Calculations on an O atom (neighbours Zn at 2.00 Å (which has 4 O), Zn at 2.04 Å (4 O), In at 2.14 Å (5 O), In at 2.20 Å (4 O); 3.53 Å from the defect) at an O vacancy holding one H (charge 0; as H on metal; the missing O was bonded to 3 In and 1 Zn; nearest metals In at 1.8 Å, Zn at 2.2 Å, In at 2.5 Å, In at 2.7 Å and In at 2.8 Å) in low-density non-crystalline InGaZnO4 (mass density 5.53 g/cm³) with DFT (r2SCAN) (remark: a learned potential made the glass; it may ionize in a larger cell; this form is never the stable one in HSE06) yield a s-projected atomic spin population (PAW sphere) of 0.010 electrons and a p component of the local spin magnetization in the PAW sphere of 0.072 electrons.
With transition-state theory on r2SCAN+rVV10, we obtain for the reaction O-[C3H9Si]* + Hf(OtBu)4 → O-Hf(OtBu)3* + [C3H9Si]OtBu (Hf(OtBu)4 = tetrakis(tert-butoxo)hafnium) at a full inhibitor layer of (dimethylamino)trimethylsilane (bound by SiMe3(NMe2) + H* → SiC3H9* + C2H7N; 2.8 per nm²), less one molecule per cell, on a-SiO2 slab with 4.1 surface OH per nm² (1.45 nm² surface unit cell, gas-phase pressure of 10 Pa) (remark: not checked against measurements; one patch of a glass that a learned potential made; the slab has a lower form; with estimated vibrations) a log10 of the net rate per site in s⁻¹ at 150 °C, ignoring competing reactions of -30.9, a log10 of the net rate per site in s⁻¹ at 250 °C, ignoring competing reactions of -26.2 and a log10 of the net rate per site in s⁻¹ at 350 °C, ignoring competing reactions of -23.0.